DFT results

Pt3S2Te2Se2, free-standing 2D crystal, biaxially strained in plane by +1%; r2SCAN meta-GGA; strain energy per atom 2.430 meV per atom; mean normal membrane stress (tension positive) 0.992 N/m
InBi4Se7 in P-3m1, (0001) biaxial strain, ε = -1%; rVV10; strain energy per atom 1.183 meV per atom; average in-plane stress (tensile positive) -0.616 GPa
Sr2TaNO3 in Immm, (001) biaxial strain, ε = +3%; N12; strain energy per atom 22.65 meV per atom; average in-plane stress (tensile positive) 8.145 GPa
YLuN2 in P-3m1, +2.4% biaxial (0001) strain at constant perpendicular cell length; WC; strain energy per atom 20.69 meV per atom; average in-plane stress (tensile positive) 9.536 GPa
TiV3C3 in R3m, (0001) biaxial strain, ε = -1.5%; GFN1-xTB (tight binding); strain energy per atom 2.651 meV per atom; average in-plane stress (tensile positive) -4.652 GPa
BaMg2Si2O7 in C2/c, (001) biaxial strain, ε = +1.5%; DFT (PBEsol); strain energy per atom 1.420 meV per atom; average in-plane stress (tensile positive) 1.115 GPa
Sr2ScTaO6 in P4/mmm, +1.5% uniaxial strain along [001], other dimensions held; r2SCAN meta-GGA; strain energy per atom 2.482 meV per atom; uniaxial normal stress (compression negative) 4.282 GPa
Sc2STe2 in R-3m, (0001) biaxial strain, ε = +1.6%; r2SCAN+rVV10; strain energy per atom 4.124 meV per atom; average in-plane stress (tensile positive) 1.637 GPa
double perovskite Ba2MgUO6, +3% biaxial (111) strain at constant perpendicular cell length; r2SCAN meta-GGA; strain energy per atom 21.37 meV per atom; average in-plane stress (tensile positive) 7.206 GPa
A15 V3Co, (110) biaxial strain, ε = +2%; MEAM (force field); strain energy per atom 8.723 meV per atom; average in-plane stress (tensile positive) 5.368 GPa
Ir2Cu3Al3 in P3m1, (0001) biaxial strain, ε = +1%; PET-OMAD-S (machine-learned potential); strain energy per atom 2.433 meV per atom; average in-plane stress (tensile positive) 2.928 GPa
Hg3Zn2Se5 in Cm, +3% strain applied along the [100] axis; r2SCAN meta-GGA; strain energy per atom 4.917 meV per atom; uniaxial normal stress (compression negative) 2.007 GPa
rocksalt scandium monoselenide, (111) biaxial strain, ε = -3%; SevenNet-0 (machine-learned potential); strain energy per atom 8.129 meV per atom; average in-plane stress (tensile positive) -2.226 GPa
hafnium pentatelluride in Cmcm, -1.5% strain applied along the [100] axis; r2SCAN+D3(BJ); strain energy per atom 1.254 meV per atom; uniaxial normal stress (compression negative) -0.940 GPa
In5AlP4As2 in P3m1, +3% biaxial (11-20) strain at constant perpendicular cell length; SevenNet-0+D3(BJ) (machine-learned potential); strain energy per atom 18.24 meV per atom; average in-plane stress (tensile positive) 3.566 GPa
Ge7Si in Cm, ε = +2.25% along [100], all other strain components zero; Tersoff (force field); strain energy per atom 5.577 meV per atom; uniaxial normal stress (compression negative) 3.537 GPa
CoIn2 in Fddd, +1.5% strain applied along the [001] axis; r2SCAN meta-GGA; strain energy per atom 1.770 meV per atom; uniaxial normal stress (compression negative) 2.163 GPa
TiZrCN in R3m, -2.4% uniaxial strain along [1-100]; PET-OMAD-S (machine-learned potential); strain energy per atom 7.500 meV per atom; uniaxial normal stress (compression negative) -9.227 GPa
SrTaNO2 in Ima2, -4.5% biaxial (001) strain at constant perpendicular cell length; DFT (PBEsol); strain energy per atom 93.57 meV per atom; average in-plane stress (tensile positive) -27.85 GPa
TiZr3SSe7 in P3m1, (0001) biaxial strain, ε = +3.6%; rVV10; strain energy per atom 23.22 meV per atom; average in-plane stress (tensile positive) 3.977 GPa
Zr5VC6 in C2/m, -2.25% biaxial strain in the (001) plane, other dimensions held; PET-OMat-S (machine-learned potential); strain energy per atom 21.80 meV per atom; average in-plane stress (tensile positive) -13.20 GPa
BaPb3 in R-3m, +2.25% strain applied along the [0001] axis; DFT (PBEsol) (remark: doubtful); strain energy per atom 2.866 meV per atom
antimony telluride in R-3c, +2% strain applied along the [1-100] axis; r2SCAN meta-GGA; strain energy per atom -1.466 meV per atom; uniaxial normal stress (compression negative) -0.021 GPa
C4H12Br4FeAs in F-43m, +3% [001]/[110] shear strain; MACE-MPA-0+D3(BJ) (machine-learned potential); strain energy per atom 0.278 meV per atom; shearing stress 0.185 GPa